First-principles data

formula, symmetry, system, functional, remark, result, lab value
TaNbC2, R-3m, -, r2SCAN meta-GGA, -, density of states within about 0.4 eV of the Fermi level 0.322 states/eV per atom, -
rhombohedral Co2NiRuSi8, No. 160, at p = 2.5 GPa, DFT (PBEsol), -, density of states within about 0.4 eV of the Fermi level 0.310 states/eV per atom, -
MnB2, P6/mmm, at 10 GPa, DFT (PBEsol), -, density of states within about 0.4 eV of the Fermi level 0.277 states/eV per atom; largest spin moment on one atom 2.056 μB, "MnB2 (P6/mmm) at ambient pressure: ordered moment = 2.6 μB (for Mn, 77 K)"
tetragonal BrFe2P, No. 99, (110)-layered antiferromagnetic order, DFT-LDA, -, density of states within about 0.4 eV of the Fermi level 0.898 states/eV per atom; largest spin moment on one atom 1.988 μB, -
orthorhombic B8OsRh3, No. 38, -0.8% isotropic strain within the (001) plane, r2SCAN meta-GGA, -, density of states within about 0.4 eV of the Fermi level 0.388 states/eV per atom, -
cubic CsO6Te2, No. 227, -, DFT (PBE), -, density of states within about 0.4 eV of the Fermi level 0.074 states/eV per atom, -
cubic O6RbTe2, No. 227, at the lattice parameters of CsTe2O6, DFT (PBE), -, density of states within about 0.4 eV of the Fermi level 0.074 states/eV per atom, -
CsMnP, P4/nmm, no spin, DFT (PBEsol), -, density of states within about 0.4 eV of the Fermi level 1.286 states/eV per atom; energy relative to the ferromagnetic start 167.8 meV per Mn atom, -
trigonal Ge2InSbTe5, No. 156, -, DFT-LDA, -, density of states within about 0.4 eV of the Fermi level 0.318 states/eV per atom, -
orthorhombic NbO8Ta2W, No. 44, -0.8% isotropic strain within the (001) plane, DFT (PBEsol), -, "density of states within about 0.4 eV of the Fermi level 0.389 states/eV per atom; energy relative to the unstrained cell 1.688 meV/atom; mean in-plane stress, positive in tension -2.742 GPa", -
monoclinic NbS8W3, No. 8, "uniaxially strained by -3% along [010], zero transverse strain", rev-vdW-DF2, -, "density of states within about 0.4 eV of the Fermi level 0.328 states/eV per atom; energy relative to the unstrained cell 12.80 meV/atom; uniaxial stress, positive in tension -7.607 GPa", -
orthorhombic BiPb11, No. 25, +0.8% uniaxial strain parallel to [001], optB88-vdW, doubtful, density of states within about 0.4 eV of the Fermi level 0.523 states/eV per atom, -